Calculated properties

formula, case, method, remark, 0 K thermochemical threshold energy [eV]
electron-impact fragmentation of As(SiH3)3 gas into the anion As(SiH3)2⁻ and the cation SiH3⁺, -, CCSD(T)//ωB97X-D3(BJ), not checked against measurements, 8.73
gas-phase ion-pair formation e⁻ + InMe2(NH3) → InMe(NH3)⁺ + CH3⁻ + e⁻, -, r²SCAN-D4//ωB97X-D3(BJ), not checked against measurements, 7.78
electron-attachment-induced cleavage of vapor-phase WHF3 into neutral WF3 and the atomic hydrogen anion, -, CCSD(T)//ωB97X-D3(BJ), not checked against measurements; a ground state's spin is unsure, 2.11
gas-phase DEA reaction IrOF2 + e⁻ → IrOF⁻ + F, -, CCSD(T)//ωB97X-D3(BJ), not checked against measurements; some of this molecule's thresholds have a large triples correction, 0.60
gas-phase dissociative electron attachment e⁻ + AlCpCl2 → AlCl2 + Cp⁻, -, PBE0-D3(BJ)//ωB97X-D3(BJ), not checked against measurements, 1.63
reaction CH2OH(g) + e⁻ → HCHO⁺(g) + H(g) + 2e⁻, parent molecule: hydroxymethyl radical, ωB97M-V//ωB97X-D3(BJ), not checked against measurements, 11.99
formation of neutral F and a weakly bound [BF2(thf)]⁻ fragment cluster by DEA to BF3(thf) in the gas phase, thf: tetrahydrofuran, PBE0-D3(BJ)//ωB97X-D3(BJ), not checked against measurements, 6.49
gas-phase dissociative electron attachment e⁻ + HfH(vinyl)3 → Hf(vinyl)3 + H⁻, -, r²SCAN-D4//ωB97X-D3(BJ), not checked against measurements, 2.54
the gas-phase ion-pair formation e⁻ + SiF3(NEt2) → SiF2(NEt2)⁺ + F⁻ + e⁻, -, PBE0-D3(BJ)//ωB97X-D3(BJ), not checked against measurements, 10.51
electron-attachment-induced cleavage of vapor-phase TeCl(NCO) into neutral Te(NCO) and the atomic chlorine anion, -, CCSD(T)//ωB97X-D3(BJ), not checked against measurements, -0.99
gas-phase dissociative ionization e⁻ + AlMe2(OMe) → AlMe2⁺ + OCH3 + 2 e⁻, -, PBE0-D3(BJ)//ωB97X-D3(BJ), not checked against measurements, 10.90
gas-phase dissociative ionization e⁻ + MoCl3(NEt2) → MoCl3⁺ + NEt2 + 2 e⁻, -, PBE0-D3(BJ)//ωB97X-D3(BJ), not checked against measurements, 11.83
gas-phase DEA reaction SnF2Br + e⁻ → SnFBr⁻ + F, -, r²SCAN-D4//ωB97X-D3(BJ), not checked against measurements, 1.52
gas-phase dissociative electron attachment e⁻ + NEt3 → NEt2 + C2H5⁻, parent molecule: triethylamine, ωB97M-V//ωB97X-D3(BJ), not checked against measurements, 3.37
"Cl⁻ formation from gaseous ZnFCl by electron-induced ion-pair dissociation, leaving ZnF⁺", -, PBE0-D3(BJ)//ωB97X-D3(BJ), not checked against measurements, 10.29
electron-attachment-induced cleavage of vapor-phase SbH2Br into neutral SbHBr and the atomic hydrogen anion, -, PBE0-D3(BJ)//ωB97X-D3(BJ), not checked against measurements, 2.01